Calculated properties

AgInTiS₃, (010) film, ca. 8 Å thick, in the ordered crystal's own setting, outermost In sites occupied by Tl
functional: vdW-DF3-opt1
D(E) averaged from about 0.2 eV below to about 0.2 eV above E_F: 0.157 states/eV per atom

TaMnPt2 [I4/mmm], (100) surface, 5.8 Å film
functional: DFT (PBEsol)
D(E) averaged from about 0.2 eV below to about 0.2 eV above E_F: 0.869 states/eV per atom
spin polarization near the Fermi level: -7.58 %
maximum atom-resolved spin moment: 4.082 Bohr magnetons

CaNi₂In₂ [I4/mmm, tetragonal], (100)-oriented surface, 4.3 Å thin film
functional: v2-sregTM
D(E) averaged from about 0.2 eV below to about 0.2 eV above E_F: 0.729 states/eV per atom

YRuSb₂ [P4/nmm, tetragonal]
functional: DFT (LDA)
D(E) averaged from about 0.2 eV below to about 0.2 eV above E_F: 0.414 states/eV per atom